Q: What does MACE-MPA-0 (machine-learned potential) give for tetragonal AgO (silver(II) oxide) (P42/mmc) (remark: without LO-TO splitting)?
A: The ω_max(Γ) is 413 cm^-1.